First-principles data

| compound | space group | theory | absorption of a small sphere in water (400 to 700 nm) [μm²/μm³] | absorption of a small sphere in water (700 to 1350 nm) [μm²/μm³] |
|---|---|---|---|---|
| Nb₄W₃Rh | #47 | DFT (r2SCAN) | 12 | 2.7 |
| LiDySn | P63mc | DFT (r2SCAN) | 18 | 4.2 |
| MgRh₄Ga₃ | #47 | DFT (r2SCAN) | 16 | 6.2 |
| ScZrTe₄ | #10 | r2SCAN+rVV10 | 21 | 8.0 |
| ZrCo₃Al₂ | #123 | DFT (r2SCAN) | 15 | 5.5 |
| CaAg₂Au₄Ge | #166 | DFT (r2SCAN) | 16 | 3.2 |
| LaCoRuSi2 | I-4m2 | DFT (r2SCAN) | 16 | 7.4 |
| Ni₈Bi₈SI | #75 | DFT (r2SCAN) | 13 | 5.4 |